First-principles data

r2SCAN predicts that an O atom (bonded to 1 In, 2 Ga and 1 Zn; 2.67 Å from the defect) at an O vacancy holding two H (charge +2; as one H on metal and a hydroxyl; the missing O was bonded to 1 In, 1 Ga and 1 Zn; nearest metals Zn at 1.9 Å, Ga at 2.0 Å, In at 2.5 Å, Ga at 2.7 Å and Ga at 3.1 Å) in a-InGaZnO4 (remark: such values missed their lab check; a learned potential made the glass; the sign means little, as η is near 1) has a ¹⁷O quadrupole coupling constant (C_Q) of -1.73 MHz and an electric field gradient asymmetry parameter of 0.94.